Calculated properties

the reaction N2O* → N2* + O* on Ru(0001) precovered with 1.3 hfac per nm², 1.59 nm² cell, hfac: hexafluoroacetylacetonate; r²SCAN+rVV10//rev-vdW-DF2 (remark: the same calculation in rev-vdW-DF2 missed its lab check on clean surfaces' barriers; the clean surface's cell may differ in width); transition-state destabilization relative to the clean surface, both energies referenced to the gas (positive = less stable) 0.15 eV
cleavage of NH3* into NH2* and H* on the (111) face of iridium predosed with 2.5 Me-amd per square nanometre, 1.61 nm² cell, Me-amd: N,N'-dimethylacetamidinate; rev-vdW-DF2 (remark: this method missed its lab check on clean surfaces' barriers; the clean surface's cell may differ in width); transition-state destabilization relative to the clean surface, both energies referenced to the gas (positive = less stable) 0.24 eV